Within r²SCAN, HfZr2Cr2N5 (C2/m) is found to have a lowest zone-center optical phonon frequency (negative if imaginary) of 155.0 cm⁻¹.

Within GGA-PBEsol, Co2Hf3Si4 (C2/m) is found to have a mean density of states in a window of roughly ±0.2 eV centred on EF of 0.578 states/eV per atom, a VRH shear modulus G of 100.2 GPa, a VRH Young's modulus of 253.4 GPa, a ν_VRH of 0.264, a polycrystalline P-wave velocity of 5.692 km s⁻¹ and a speed of sound (shear waves, polycrystal) of 3.225 km s⁻¹.

Experimentally, CaTaNO2 (perovskite, Pnma) has an optical gap of 2.4 eV (powder, 298 K, diffuse reflectance onset). CaTaNO2 (Pmc2_1) was studied in HSE, where its theoretical bandgap energy equals 2.34 eV.

The (101) face of BaIn2Te4 (P4/nbm) (slab thickness = 10.9 Å) was studied in HSE, where its theoretical minimum direct energy gap equals 1.857 eV.

Within GGA-PBEsol, TaNbMoP3 (Amm2) is found to have a Debye temperature from elastic constants of 536.4 K.

Within HSE, Ag(Ti) in Ti2Pd3 (C2/m) (substitution level 1/12) (remark: doubtful: it includes the strain energy of another functional's geometry) is found to have a ΔE_sub of 0.84 eV.

The (100) face of AcZnPO (P4/nmm) (slab thickness = 10.2 Å) was studied in SevenNet-l3i5 (machine-learned potential), where its surface energy γ equals 0.82 J/m2.

Ga(Cu) in chalcopyrite CuBSe2 (substitution level 1/8) was studied in r²SCAN, where its cell length a equals 5.403 Å, its lattice constant c equals 9.549 Å, its average distance from the dopant site to its 4 nearest neighbors equals 2.620 Å and its relative change in volume per atom equals 3.105 %.

VS2H (R3m) was studied in vdW-DF2, where its onset of the high-absorption region (α ≥ 10/μm) equals 1.881 eV, its reflectance at 589 nm equals 54.94 %, its index of refraction at 589 nm equals 5.837, its optical extinction coefficient at a wavelength of 589 nm equals 2.250, its index of refraction at 193 nm equals 0.861 and its optical extinction coefficient at a wavelength of 193 nm equals 1.511.

Ag(Au) (site 3 of 4) in Au4Ga3Sb3 (P3m1) (substitution level 1/12) was studied in HSE, where its ΔE_sub equals 0.63 eV.

P(C) (site 1 of 6) in Ge7Si3C6 (Cm) (with 8.33% phosphorus) was studied in GGA-PBEsol, where its mean density of states in a window of roughly ±0.4 eV centred on EF equals 0.151 states/eV per atom.

The (100) surface of U2Pt2In (P42/mnm) (3.7 Å film) was studied in DFT-LDA (remark: doubtful: it includes the strain energy of another functional's geometry), where its surface energy γ equals 1.90 J/m2.

Sc8C2O (C2/m) was studied in GGA-PBEsol, where its Debye temperature from elastic constants equals 483.2 K.

The (110) face of RhZnSn (F-43m) (slab thickness = 4.3 Å) was studied in r²SCAN, where its average nearest-neighbor distance ⟨dNN⟩ equals 2.484 Å, its slab thickness between the outermost nuclei equals 2.534 Å and its shortest interatomic distance equals 2.415 Å.

SrPo (Fm-3m) was studied in r²SCAN, where its VRH shear modulus G equals 19.69 GPa, its VRH Young's modulus equals 48.75 GPa, its second-order elastic constant C11 equals 73.41 GPa, its second-order elastic constant C12 equals 9.83 GPa, its second-order elastic constant C44 equals 14.14 GPa and its ν_VRH equals 0.238.

Nb8Mn5Fe3 (Pm-3m) was studied in PBEsol+DMFT, where its maximum long-time d-shell magnetic moment in the paramagnetic phase equals 0.882 μB, its max. d-shell μ_inst equals 1.900 μB and its quasiparticle mass enhancement 1/Z equals 1.849.

Within r²SCAN, Ga6Al3As5TeSb3 (P3) (dopants far apart) is found to have an energy of the pair relative to the two isolated defects of 0.013 eV.

The (11-20) face of Ba2Pt6SiAs (R-3m) (slab thickness = 10.0 Å) was studied in r²SCAN, where its average nearest-neighbor distance ⟨dNN⟩ equals 2.573 Å, its slab thickness between the outermost nuclei equals 9.146 Å and its shortest interatomic distance equals 2.397 Å.

The (100) face of Cr3Rh4 (I4/mmm) (slab thickness = 3.9 Å) was studied in HSE, where its E_vac − EF equals 4.18 eV.

Within PBEsol+DMFT, neutral V(O) in TiMn2O6 (P-31m) (periodic cell with 27 atoms) (remark: not the ground state) is found to have a maximum long-time d-shell magnetic moment in the paramagnetic phase of 3.768 μB and a max. d-shell μ_inst of 3.878 μB.

Within GGA-PBEsol, La substituting for Sr in SrMgPt2Zn (I-4m2) (1 in 5) is found to have a ΔE_sub of -0.67 eV.

Within GGA-PBEsol, Ti5NbAl2C4 (P3m1) is found to have a mean density of states in a window of roughly ±0.4 eV centred on EF of 0.334 states/eV per atom.

Within DFT-LDA, the (100) surface of Fe5Pd7 (C2/m) (6.6 Å film) (remark: doubtful: it includes the strain energy of another functional's geometry) is found to have a surface energy γ of 2.64 J/m2.

Within HSE, the (11-20) face of BaPdAg2 (R-3m) (slab thickness = 4.6 Å) is found to have an E_vac − EF of 2.56 eV.

The (100) face of CoPtNi2 (I4/mmm) (slab thickness = 7.2 Å) was studied in r²SCAN (remark: doubtful: it includes the strain energy of another functional's geometry), where its surface energy γ equals 2.26 J/m2.

Co2Pt7 (Fmmm) was studied in SOGGA, where its magnetization M equals 0.70 μB per atom.

The (10-11) face of Mg2LaAs2 (P-3m1) (slab thickness = 10.0 Å) was studied in HSE, where its theoretical bandgap energy equals 0.00 eV.

Within HSE, Ca2Ru4B2Sn3Si (I4mm) is found to have a mean density of states in a window of roughly ±0.4 eV centred on EF of 0.199 states/eV per atom and a mixing enthalpy with respect to P4/mmm CaRu2BSi2 and P4/mmm CaRu2BSn2 of 3.670 meV/atom.

Within r²SCAN, Ir(Nb) in L12 NbRu3 (substitution level 1/8) is found to have a cell length a of 3.864 Å, an average distance from the dopant site to its 12 nearest neighbors of 2.678 Å and a relative change in volume per atom of -0.579 %.

Within GGA-PBEsol, WFe5Al4 (P4/mmm) (remark: without LO-TO splitting) is found to have a maximum zone-center phonon frequency (no LO-TO splitting) of 358 cm⁻¹.

Within HSE, the (100) face of PtZn3 (I4/mmm) (slab thickness = 7.5 Å) (remark: doubtful) is found to have a mean density of states in a window of roughly ±0.2 eV centred on EF of 0.198 states/eV per atom.

The (11-20) surface of MgInVCl6 (P312) (12.6 Å film) was studied in GGA-PBEsol, where its E_vac − EF equals 5.46 eV.